Simulation summary

[DFT (r2SCAN)] Mn₃Co (space group P-1): maximum local spin magnetic moment μ_spin within a sphere = 3.60 μB
[DFT (r2SCAN)] EuZn (space group Pm-3m): maximum local spin magnetic moment μ_spin within a sphere = 6.90 μB
[r²SCAN+rVV10] MnIrSe4 (space group P2/m): maximum local spin magnetic moment μ_spin within a sphere = 3.33 μB
[r²SCAN+rVV10] KMgPdCl6 (space group C2): maximum local spin magnetic moment μ_spin within a sphere = 0.54 μB
[r²SCAN+rVV10] K₂BiNpS₄ (space group P2/m): maximum local spin magnetic moment μ_spin within a sphere = 3.67 μB
[r²SCAN+rVV10] K₃LaU₂Se₆ (space group C2/m): maximum local spin magnetic moment μ_spin within a sphere = 2.66 μB
[DFT (r2SCAN)] CrPd₆Zn₅ (space group Cmmm): maximum local spin magnetic moment μ_spin within a sphere = 3.53 μB
[DFT (r2SCAN)] Ni3SnSe2S2 (space group C2): maximum local spin magnetic moment μ_spin within a sphere = 0.94 μB
[DFT (r2SCAN)] SrFeZr2N4 (space group Cmcm): maximum local spin magnetic moment μ_spin within a sphere = 2.79 μB
[DFT (r2SCAN)] Rb4RhO4 (space group I4/m): maximum local spin magnetic moment μ_spin within a sphere = 1.33 μB
[DFT (r2SCAN)] La₃FeGa₃Ge₂ (space group P-62m): maximum local spin magnetic moment μ_spin within a sphere = 2.49 μB
[DFT (r2SCAN)] ScOsO₄ (space group P2₁/c): maximum local spin magnetic moment μ_spin within a sphere = 1.18 μB, ΔE (lowest non-altermagnetic order minus lowest altermagnetic order) = -13 meV per magnetic atom
[DFT (r2SCAN)] GdCuAl₃ (space group I4mm): maximum local spin magnetic moment μ_spin within a sphere = 7.13 μB
[r²SCAN+U] Na2MgMnO4 (space group P2/m): maximum local spin magnetic moment μ_spin within a sphere = 2.68 μB
[r²SCAN+rVV10] USe₂Br (space group Cmcm): maximum local spin magnetic moment μ_spin within a sphere = 1.53 μB
[r²SCAN+U] iron(III) tantalate (space group C2/m): maximum local spin magnetic moment μ_spin within a sphere = 3.92 μB; vs measured: FeTaO4 (P42/mnm): ordered moment 2.96 μB (for Fe, 77 K)
[DFT (r2SCAN)] FeON (space group I4/mmm): maximum local spin magnetic moment μ_spin within a sphere = 3.41 μB
[DFT (r2SCAN)] Ti₆Zn₇ (space group R-3m): maximum local spin magnetic moment μ_spin within a sphere = 1.11 μB
[r²SCAN+rVV10] C₈H₁₀Br₂MnN₄O₂ (space group C2/c): maximum local spin magnetic moment μ_spin within a sphere = 4.24 μB
[DFT (r2SCAN)] Ti2Pd5Cu (space group I4/mmm): maximum local spin magnetic moment μ_spin within a sphere = 0.56 μB, avg. spin splitting (VBM − 1 eV to VBM) = 0.068 eV, avg. spin splitting (CBM to CBM + 1 eV) = 0.056 eV, max. current spin polarization P_max = 18 %, ΔE (lowest non-altermagnetic order minus lowest altermagnetic order) = 2.7 meV per magnetic atom
[DFT (r2SCAN)] Na₂Mn₂SnS₆ (space group C2/m): maximum local spin magnetic moment μ_spin within a sphere = 3.66 μB
[DFT (r2SCAN)] AgHf(BO3)2 (space group C2/c): maximum local spin magnetic moment μ_spin within a sphere = 0.39 μB
[r²SCAN+U] RbCuPdF5 (space group Pnma): maximum local spin magnetic moment μ_spin within a sphere = 0.80 μB, avg. spin splitting (VBM − 1 eV to VBM) = 0.004 eV, avg. spin splitting (CBM to CBM + 1 eV) = 0.012 eV, ΔE (lowest non-altermagnetic order minus lowest altermagnetic order) = 0.1 meV per magnetic atom
[DFT (r2SCAN)] Hf₂TiFe (space group Imm2): maximum local spin magnetic moment μ_spin within a sphere = 1.30 μB